Calculated properties

Compound & Symmetry & System & Functional & Remark & Result & measured \\
\hline
tetragonal Cs$_{2}$SiCl$_{4}$Br$_{2}$ & I4/mmm & - & LDA & - & cell volume per atom 28 A^3/atom & - \\
monoclinic Zn$_{3}$Mg$_{3}$S$_{2}$Se$_{4}$ & Cm & on the lattice of Cd3Zn3S2Se4 & HSE & - & computed electronic band gap 2.8 eV & - \\
tetragonal ordered Sc$_{0.8}$Al$_{0.2}$N & I4/m & - & MS1 & - & cell volume per atom 11 A^3/atom & - \\
InGaSe2 & P3m1 & at 1 GPa & rVV10 & - & cell volume per atom 27 A^3/atom & - \\
orthorhombic AgNaS & Cmme & - & PET-MAD-S 1.6+D3(BJ) (machine-learned potential) & doubtful: it relaxed to a cell whose proportions differ from the given one's by over 8% & G$_{Hill}$ 9.41 GPa; aggregate Young's modulus Y (VRH) 25.74 GPa; Poisson's ratio (Voigt–Reuss–Hill average) 0.367; polycrystalline longitudinal elastic wave velocity v$_{l}$ 3.393 km s⁻¹; transverse acoustic velocity v$_{T}$ in polycrystalline form 1.554 km s⁻¹; Debye temperature derived from elastic moduli 183.0 K & - \\
monoclinic AlGa$_{3}$SbAs$_{3}$ & Pm & - & r²SCAN & - & mean interatomic distance between arsenic and its 4 nearest neighbouring atoms 2.477 angstrom; mean interatomic distance between antimony and its 4 nearest neighbouring atoms 2.601 angstrom & - \\
rhombohedral Al$_{4}$PAs$_{2}$Sb & R3m & - & r²SCAN & - & direction-averaged hole mass m$_{h}$ (harmonic mean) 0.282 m₀ & - \\
CsLiMgTe2 & C2/m & - & GGA-PBEsol & - & incompressibility 20 GPa & - \\
hexagonal lead telluride & P6$_{3}$/mmc & +1.2% biaxial strain in the (11-20) plane & LC-ωPBE+SOC & - & computed direct band gap 3.206 eV; strain energy 2.289 meV/atom; direction-averaged in-plane stress σ$_{ip}$ (positive for tension) 0.897 GPa & unstrained PbTe (rocksalt, Fm-3m): smallest direct gap 0.32 eV (300 K, direct) \\
tetragonal YBaS$_{2}$F & P4/mmm & - & GGA-PBEsol & - & C$_{13}$ 20.50 GPa; C$_{33}$ 173.6 GPa; C$_{44}$ 22.41 GPa; Poisson's ratio (Voigt–Reuss–Hill average) 0.267; polycrystalline longitudinal elastic wave velocity v$_{l}$ 5.258 km s⁻¹; transverse acoustic velocity v$_{T}$ in polycrystalline form 2.964 km s⁻¹ & - \\
rhombohedral MnCr$_{3}$Ta$_{2}$ & R$\bar{3}$m & on the lattice of Ta2V3Mn & HSE & - & lowest q = 0 optical phonon frequency ν$_{opt}$ (minus sign if imaginary) 82.12 cm⁻¹ & - \\
Mg5S4Te & R3m & - & r2SCAN+D3(BJ)-ATM & - & heat of formation -1.5 eV atom⁻¹ & - \\